Computed values

r²SCAN+rVV10 gives Mn$_3$MoS$_8$ (R$\bar{3}$m) (remark: doubtful: the cell and its end members may not have kept one structure) an enthalpy of mixing ΔH$_{mix}$ from the R$\bar{3}$m end members MnS$_2$ and MoS$_2$ of 47.56 meV/atom. MACE-MPA-0 (machine-learned potential) predicts that AlPt$_4$Ti (Cmmm) (using the TiCu$_4$Al cell parameters) has a min. optical phonon freq. at Γ (imag. as negative) of -87.67 cm^-1.